Simulation summary

magnesium germanium diarsenide (space group Pna2_1, #33) was studied in PBEsol, where its CBM effective mass equals 0.08 mₑ.
MoAl2 (space group P4/mmm, #123) (+0.75% biaxial strain in the (001) plane) was studied in PBE, where its unit-cell edge length a equals 4.598 angstrom, its c-axis lattice parameter equals 2.751 angstrom, its density equals 4.281 g/cm3, its mean distance to the closest neighbouring atom equals 2.679 angstrom, its minimum distance from Mo to its nearest neighbors equals 2.679 angstrom and its distance from molybdenum to the furthest atom in its first coordination sphere equals 2.751 angstrom.
Dion–Jacobson layered perovskite CsLaNb2O7 was studied in r2SCAN, where its enthalpy of formation equals -3.2 eV/atom.
A nanosheet of TiPBr (-1.5% uniaxial strain in its plane, at right angles to a shortest lattice vector) was studied in PBEsol, where its E_vac − EF equals 5.5 eV.
Within rev-vdW-DF2, germanium carbide (space group P6_3/mmc, #194) (at 1 GPa) is found to have a lowest optical-branch frequency at the BZ center (negative for an imaginary mode) of -26.57 cm-1.
wurtzite aluminum monophosphide (space group P6_3mc, #186) (+1% biaxial strain in the (0001) plane) was studied in GFN1-xTB (tight binding), where its lowest optical-branch frequency at the BZ center (negative for an imaginary mode) equals 95.16 cm-1.
YLuTa2O8 (space group C2, #5) (-1.2% biaxial strain in the (001) plane) was studied in mBJ, where its directional harmonic mean hole mass ⟨1/mh*⟩⁻¹ equals 2.507 mₑ.
Within r2SCAN, CaCu2O4 (space group I4_1/a, #88) (-4.5% biaxial strain in the (001) plane, other dimensions held) (remark: doubtful) is found to have a directional harmonic mean hole mass ⟨1/mh*⟩⁻¹ of 3.423 mₑ.